Compound & System & Functional & Remark & Result \\
\hline
conversion of Sc(OH)$_{2}$(NHScF(OH)(H$_{2}$O))(H$_{2}$O) into ScF(OH)(OOH)(H$_{2}$O) and Sc(OH)$_{2}$(NH$_{2}$)(H$_{2}$O) by reaction with H$_{2}$O$_{2}$ in water & in pure water, 1 M undissociated molecules, continuum solvation only & ωB97M-V/SMD//B3LYP-D4 & checked against only a few measurements & Gibbs free energy of reaction at 25 °C -64.2 kJ/mol; electronic reaction energy -56.5 kJ/mol \\
HOCl + Ge(OH)(SiH$_{3}$)$_{3}$ → HCl + Ge(OH)(SiH$_{3}$)$_{2}$(OSiH$_{3}$) (in water) & in pure water, 1 M undissociated molecules, continuum solvation only & LC-ωPBE-D3(BJ)/SMD//B3LYP-D4 & checked against only a few measurements & Gibbs free energy of reaction at 25 °C -352.2 kJ/mol \\
the aqueous reaction H2O + Mo(O)2(OH)(NHMo(O)2(OH)) → Mo(O)2(OH)(NH2) + Mo(O)2(OH)2 & undissociated molecules at 1 mol/L in pure water, no explicit solvent & ωB97M-V/SMD//B3LYP-D4 & checked against only a few measurements & Gibbs free energy of reaction at 25 °C -64.9 kJ/mol; electronic reaction energy -55.6 kJ/mol \\
H$_{2}$O$_{2}$ + SiF(OH)$_{2}$(NHSiH$_{3}$) → SiH$_{3}$(NH$_{2}$) + SiF(OH)$_{2}$(OOH) (in water) & in pure water, 1 M undissociated molecules, continuum solvation only & r2SCAN-D4/SMD//B3LYP-D4 & checked against only a few measurements & Gibbs free energy of reaction at 25 °C -11.1 kJ/mol \\
conversion of Si(OH)$_{3}$(OSiF(OH)$_{2}$) and HF into 2 SiF(OH)$_{3}$ in water & in pure water, 1 M undissociated molecules, continuum solvation only & DLPNO-CCSD(T)/CBS//B3LYP-D4 plus ωB97M-V/SMD solvation & checked against only a few measurements; the continuum hydrates HF too weakly & Gibbs free energy of reaction at 25 °C -31.2 kJ/mol \\
aqueous reaction HOOCCOOH + Ti(OH)3(OTi(OH)3) → Ti(OH)3(OC(O)(C(O)(OH))) + Ti(OH)4 & in pure water, 1 M undissociated molecules, continuum solvation only & ωB97M-V/C-PCM//B3LYP-D4 & checked against only a few measurements & Gibbs free energy of reaction at 25 °C 9.7 kJ/mol \\
aqueous process yielding P(O)(OH)$_{2}$(OCd(OH)(H$_{2}$O)$_{2}$) + H$_{2}$S from H$_{3}$PO$_{4}$ + Cd(OH)(SH)(H$_{2}$O)$_{2}$ & in pure water, 1 M undissociated molecules, continuum solvation only & ωB97M-V/C-PCM//B3LYP-D4 & checked against only a few measurements & Gibbs free energy of reaction at 25 °C 10.8 kJ/mol \\
Br$_{2}$ + Zn(OH)(TeH)(H$_{2}$O)$_{2}$ → TeHBr + ZnBr(OH)(H$_{2}$O)$_{2}$ (in water) & in pure water, 1 M undissociated molecules, continuum solvation only & PBE0-D3(BJ)/SMD//B3LYP-D4 & checked against only a few measurements & Gibbs free energy of reaction at 25 °C -164.0 kJ/mol \\
NH$_{2}$OH + Ge(SiH$_{3}$)$_{4}$ → Ge(ONH$_{2}$)(SiH$_{3}$)$_{3}$ + SiH$_{4}$ (in water) & in pure water, 1 M undissociated molecules, continuum solvation only & ωB97M-V/C-PCM//B3LYP-D4 & checked against only a few measurements & Gibbs free energy of reaction at 25 °C 20.8 kJ/mol \\
H$_{2}$O + SiF(OH)(GeH$_{3}$)$_{2}$ → SiF(OH)$_{2}$(GeH$_{3}$) + GeH$_{4}$ (in water) & in pure water, 1 M undissociated molecules, continuum solvation only & r2SCAN-D4/SMD//B3LYP-D4 & checked against only a few measurements & Gibbs free energy of reaction at 25 °C -110.6 kJ/mol \\
aqueous reaction S(O)2(OH)(OOH) + H16OSi10 (SMILES O[SiH]1[SiH]2[SiH2][SiH]3[SiH2][SiH]([SiH2]2)[SiH2][SiH]1[SiH2]3) → H2SO4 + H16O2Si10 (SMILES O[SiH]1O[SiH]2[SiH2][SiH]3[SiH2][SiH]([SiH2]2)[SiH2][SiH]1[SiH2]3) & in pure water, 1 M undissociated molecules, continuum solvation only & DLPNO-CCSD(T)/CBS//B3LYP-D4 plus ωB97M-V/SMD solvation & checked against only a few measurements & Gibbs free energy of reaction at 25 °C -524.0 kJ/mol \\
the aqueous reaction H2O + GeH(GeH3)(SiH3)2 → H2 + Ge(OH)(GeH3)(SiH3)2 & undissociated molecules at 1 mol/L in pure water, no explicit solvent & LC-ωPBE-D3(BJ)/SMD//B3LYP-D4 & checked against only a few measurements & Gibbs free energy of reaction at 25 °C 18.3 kJ/mol \\